DFT results

Crystal  Case  Method  Remark  Result
a free-standing (101) film of 8 cation layers cut from polar orthorhombic (Pca21) Hf0.5Zr0.5O2  polar axis c, Hf and Zr in alternate planes, with 1 × (O replaced by N on the positive face and H⁺ added on the negative face) per 37 Å² cell  one-shot HSE06 on r2SCAN+rVV10 orbitals and geometries  not checked against measurements; sensitive to the arrangement of H; the k-mesh can miss a band edge  electron affinity (positive polarization face) 2.08 eV
a free-standing (111) film of 6 cation layers cut from cubic (fluorite, Fm-3m) CeO2  1×2 cell, bare, doped with 1 Zr for Ce per 102 Å² cell, dopants in the second cation layer  one-shot HSE06 on r2SCAN+rVV10 orbitals and geometries  not checked against measurements; one-shot gaps come out too wide in this compound; the k-mesh can miss a band edge  surface electron affinity on the side of the slab closer to the dopants 2.75 eV; electron affinity of the far surface 2.76 eV; computed energy band gap (counting any surface states) 4.38 eV
free-standing rutile (P42/mnm) TiO₂(110) slab with 6 cation layers  2×1 surface cell, unpassivated surfaces, 1 Al_Ti and 1 F_O co-doping per 38 Å² supercell, dopants in the first (outermost) cation layer  one-shot HSE06 on r2SCAN+rVV10 orbitals and geometries  not checked against measurements; one-shot gaps come out too wide in this compound; the k-mesh can miss a band edge  surface electron affinity on the side of the slab closer to the dopants 4.29 eV; electron affinity of the far surface 4.37 eV; computed energy band gap (counting any surface states) 3.90 eV
a free-standing (101) film of 6 cation layers cut from anatase (I41/amd) TiO2  2×1 cell, bare, doped with 1 Y for Ti and 1 interstitial H per 39 Å² cell, dopants in the outermost cation layer  one-shot HSE06 on r2SCAN+rVV10 orbitals and geometries  not checked against measurements; one-shot gaps come out too wide in this compound; the k-mesh can miss a band edge  surface electron affinity on the side of the slab closer to the dopants 2.75 eV; electron affinity of the far surface 4.25 eV; computed energy band gap (counting any surface states) 4.12 eV
a free-standing (110) film of 6 cation layers cut from non-polar orthorhombic (Pbcn) ZrO2  indexed on a 5.0 × 5.6 × 5.2 Å cell, bare, held to its symmetry  r2SCAN+rVV10  not checked against measurements; the Pbcn crystal isn't quite a minimum; keeps its phase only while its symmetry is held; the k-mesh can miss a band edge  E_vac − E_CBM(bulk) averaged over both faces 1.49 eV
a free-standing (100) film of 8 cation layers cut from anatase (I41/amd) TiO2  2×1 cell, with 2 × (O replaced by 2 Cl) on each face per 72 Å² cell  one-shot HSE06 on r2SCAN+rVV10 orbitals and geometries  not checked against measurements; one-shot gaps come out too wide in this compound; the k-mesh can miss a band edge  E_vac − E_CBM(bulk) averaged over both faces 5.44 eV
a free-standing (112) film of 8 cation layers cut from tetragonal (P42/nmc) HfO2  indexed on a 3.6 × 3.6 × 5.2 Å cell, with 3 × (O replaced by 2 F) on each face per 36 Å² cell  one-shot HSE06 on r2SCAN+rVV10 orbitals and geometries  not checked against measurements; it may have no barrier to the lower form; only metastable; the k-mesh can miss a band edge  electron affinity E_ea of the termination with the higher vacuum energy, using the bulk conduction band edge 4.47 eV; E_vac − E_CBM(bulk) at the face with the lower vacuum level 4.42 eV
a free-standing (110) film of 4 cation layers cut from rutile (P42/mnm) SnO2  2×1 cell, with 1 × (O replaced by 2 Cl) on each face per 43 Å² cell  one-shot HSE06 on r2SCAN+rVV10 orbitals and geometries  not checked against measurements; the k-mesh can miss a band edge  E_vac − E_CBM(bulk) averaged over both faces 6.67 eV
slab model of the monoclinic ZrO₂ (1̄11) surface (P21/c, free-standing, 6 cation layers)  bare, defects per 44 Å²: 2 Gd on Zr and 1 V_O, dopant position: cation layer 2 (surface = 1)  r2SCAN+rVV10  not checked against measurements; includes a move of the O vacancy to the surface; the k-mesh can miss a band edge; 4f levels left out  surface electron affinity on the side of the slab closer to the dopants 2.48 eV; computed energy band gap (counting any surface states) 4.03 eV
a free-standing (10-10) film of 4 cation layers cut from hexagonal (P-3m1) La2O3  indexed on a 3.9 × 3.9 × 6.1 Å cell, 2×1 cell, with 2 H2O taken up on each face per 48 Å² cell  HSE06 on r2SCAN+rVV10 geometries  not checked against measurements; sensitive to the arrangement of H; the k-mesh can miss a band edge  electron affinity E_ea of the termination with the higher vacuum energy, using the bulk conduction band edge 0.84 eV; E_vac − E_CBM(bulk) at the face with the lower vacuum level 0.63 eV
a free-standing (010) film of 7 cation layers cut from θ (C2/m) Al2O3  indexed on a 11.8 × 2.9 × 5.6 Å cell, bare  one-shot HSE06 on r2SCAN+rVV10 orbitals and geometries  not checked against measurements; the k-mesh can miss a band edge  E_vac − E_CBM(bulk) averaged over both faces 2.88 eV
free-standing fluorite (Fm-3m) CeO₂(111) slab with 6 cation layers  1×2 cell, bare, 2 Gd on Ce sites and 1 O vacancy per 102 Å² cell, dopants in the middle layers  one-shot HSE06 on r2SCAN+rVV10 orbitals and geometries  not checked against measurements; one-shot gaps come out too wide in this compound; the k-mesh can miss a band edge; 4f levels left out  χ (face with higher E_vac) 2.81 eV; electron affinity of the surface with the lower vacuum level 2.70 eV; computed energy band gap (counting any surface states) 4.36 eV